Within DFT-r2SCAN, Pb2SnSTe2 (space group Imm2) is found to have an electron effective mass of 0.16 m_e. Within DFT-PBEsol, AlLa3Mg2O8 (space group Amm2) is found to have an electron effective mass of 0.67 m_e. 8H-ZnS (space group P63mc) (-1.2% biaxial strain in the (11-20) plane) was studied in DFT (LDA), where its electron effective mass equals 0.16 m_e. In the lab, unstrained ZnS (phase not stated) shows an electron mass of 0.28 m_e (300 K). ordered Rb0.5Na0.5BiTi2O6 (space group Amm2) was studied in DFT-PBEsol (remark: doubtful: two programs disagree under PBEsol), where its electron effective mass equals 0.95 m_e. Within DFT-PBEsol, Ag3RbS2 (space group C2/m) (remark: doubtful: the gap is so narrow that the bands may be inverted) is found to have an electron effective mass of 0.15 m_e. Zn2PbO3 (space group Immm) was studied in DFT-r2SCAN, where its electron effective mass equals 0.86 m_e. Within TM, ordered Hf0.5Ti0.5NiSi (space group R3m) ((0001) plane strained biaxially by -1.5%, remaining dimensions unchanged) is found to have an electron effective mass of 0.72 m_e. In2ZrI6 (space group R-3) was studied in DFT-PBEsol, where its electron effective mass equals 1.43 m_e. CaSi2O5 (space group Cmcm) was studied in DFT-r2SCAN, where its electron effective mass equals 0.54 m_e. Cu2TeI6 (space group R-3) was studied in r²SCAN+D3(BJ) (remark: doubtful), where its electron effective mass equals 0.60 m_e. C6H14N8NiO2 (space group P21/c) (at 4 GPa) was studied in mTASK (remark: doubtful), where its electron effective mass equals 1.93 m_e. Pb3CdS4 (space group Amm2) was studied in r²SCAN+rVV10, where its electron effective mass equals 0.18 m_e.